Calculated properties

Compound  Symmetry  Theory  Result
PdAu5Zn6  Cmmm  r2SCAN meta-GGA  PDOS(EF) of palladium 4d orbitals per eV per atom of Pd 0.17; PDOS(EF) of gold 5d orbitals per eV per atom of Au 0.058; PDOS(EF) of zinc 3d orbitals per eV per atom of Zn 0.005
La₆CoPd₂Pt intermetallic  P2₁/c  r2SCAN meta-GGA  V/N 29.4 Å³/atom
Sc₅HfAl₄ intermetallic  P4/mmm  r2SCAN meta-GGA  volume-normalized absorption cross section of a small nanosphere in water (400–700 nm) 14 μm²/μm³; volume-normalized absorption cross section of a small nanosphere in water (700–1350 nm) 4.3 μm²/μm³
cesium protactinium tin sulfide (Cs₃PaSn₂S₆)  C2/m  r²SCAN+rVV10  band gap pressure coefficient -47.8 meV/GPa; calculated volume deformation potential of the band gap aV 1.96 eV; calculated rate of change of the minimum vertical gap with the natural logarithm of volume 1.63 eV; modulus of hydrostatic compression 41.1 GPa
barium cadmium neptunium oxide (Ba₂CdNpO₆)  P2₁/c  r2SCAN meta-GGA  V/N 15.9 Å³/atom
Mg₈Au₆Al intermetallic  R3̄  r2SCAN meta-GGA  interband contribution to ε2 at 0.5 eV 61; interband contribution to ε2 at 0.75 eV 29; interband contribution to ε2 at 1 eV 28; interband contribution to ε2 at 1.25 eV 20; interband contribution to ε2 at 1.5 eV 18; interband contribution to ε2 at 2 eV 21
Rb₂KBP₂  C2/c  r²SCAN+rVV10  conduction-band effective mass at 5° from [101̄] 0.36 m₀; conduction-band effective mass at 5° from [101] 0.77 m₀; conduction-band effective mass along b 1.6 m₀
barium gold nitride (Ba₄Au₂N)  P2₁/m  r2SCAN meta-GGA  NN Ba–N separation 2.47 Å; NN Ba–Au separation 3.29 Å